Computed values

The initial uptake of TaCl5 after the inhibitor aniline (100 Pa; a full layer wherever it stays) on bare W(110) versus amorphous Si<sub>3</sub>N<sub>4</sub> with surface densities of 4.3 nm⁻² NH<sub>2</sub> and 4.3 nm⁻² NH (p<sub>precursor</sub> = 10 Pa) was studied in transition-state theory on optB88-vdW//r2SCAN+rVV10 (no better than guessing on published processes) (remark: r2SCAN+rVV10 missed its lab check on sticking probabilities; first steps on ideal surfaces, not a film's selectivity; one patch of a glass that a learned potential made; the slab has a lower form; this approach missed its lab check on selectivity; uptake on W(110) may be too high), where its log10 of the W(110)/Si<sub>3</sub>N<sub>4</sub> uptake rate ratio at 250 °C equals 0.0, its log10 of the W(110)/Si<sub>3</sub>N<sub>4</sub> uptake rate ratio at 400 °C equals 0.0 and its log10 of the W(110)/Si<sub>3</sub>N<sub>4</sub> uptake rate ratio at 550 °C equals 0.1.